Computed values

We ran r2SCAN, from the optical spectrum on Pd3CuAl6 intermetallic (P-3m1, no. 164) and found that its intraband plasma frequency is 6.86 eV.

We ran r2SCAN+rVV10 on Ba5Ta4S15 (barium tantalum sulfide) (C2/m, no. 12) and found that its density is 5.39 g cm⁻³, its energy above the convex hull of competing phases is -6 meV/atom and its energy of cohesion is 5.54 eV atom⁻¹.

When GaGe4Si3 (P-43m) (no spin) is calculated with r2SCAN, the formation enthalpy is 0.1 eV atom⁻¹.

We ran Boltzmann equation in r2SCAN+rVV10 on BaTm2Se4 (barium thulium selenide) (Pnma, no. 62) and found that its BTE-calculated mean phonon thermal conductivity κ_ph at 300 K using the r²SCAN functional is 2.56 W/(m·K), its minimum over directions of the lattice thermal conductivity κ_l at 300 K from r2SCAN Boltzmann transport is 1.87 W/(m·K), its proportion of κ_lat due to interband phonon tunnelling at 300 K (r2SCAN with vdW interactions) is 7 %, its mean phonon Γ/ω (r2SCAN+vdW, 300 K) is 1.1 % and its ratio of κ_L in the most conductive direction to that in the least conductive at 300 K (Boltzmann transport, r²SCAN) is 2.09.

We ran r2SCAN on Ni3BeH (nickel beryllium hydride) (P4/mmm, no. 123) and found that its room-temperature resistivity is 6 uOhm cm.

When CsDy2Cu3S5 (cesium dysprosium copper sulfide) (Cmcm, no. 63) is calculated with r2SCAN, the density is 5.78 g cm⁻³ and the energy above the convex hull of competing phases is -5 meV/atom.

When KTa(BO3)2 (R-3, no. 148) is calculated with HSE06, the computed energy gap is 5.2 eV.

When Ru3Rh3Ge8 (C2) is calculated with a sum over the Fermi surface (r2SCAN on LDA's structure, without spin-orbit coupling), the worst-axis ρλ product is 39.7 10⁻¹⁶ Ω m² and the transport spin polarization (negative if minority spins dominate) is 0.0 %.

When ZnBeB2O5 (P21/c) is calculated with r2SCAN, the formation enthalpy is -2.5 eV atom⁻¹.

We ran r2SCAN on SrCu2Si (strontium copper silicide) (R-3m, no. 166) and found that its electrical resistivity of a square nanowire 8 nm wide at 300 K (r2SCAN) is 21.5 uOhm cm.

We ran r2SCAN on CaNi5 intermetallic (P6/mmm, no. 191) and found that its current spin polarization is 21 %, its lowest plasma frequency ω_p along any direction is 4.14 eV, its maximum plasma frequency over all directions is 4.56 eV, its resistivity–MFP product is 11.0 10⁻¹⁶ Ω m², its product of bulk resistivity and mean free path along the most favourable axis is 9.7 10⁻¹⁶ Ω m² and its worst-axis ρλ product is 11.9 10⁻¹⁶ Ω m².

When Li2HgGeO4 (I-42m, no. 121) is calculated with PBEsol, the density is 6.18 g cm⁻³.